Calculated properties

crystal; case; functional; remark; +6/+5 CTL referenced to the VBM of amorphous InGaZnO₄ [eV]
N on O's site near the interface of amorphous SiO2 on amorphous InGaZnO4; 1.3 Å into the amorphous InGaZnO4 from interface 1; hybrid DFT (HSE06); "one site in one model; one charge is only metastable; the glass itself may hold the carrier; includes a wider rearrangement of the stack; a lower state of another sort isn't counted; an unsure charge correction; its depth differs with its charge; this method missed its lab check"; -0.57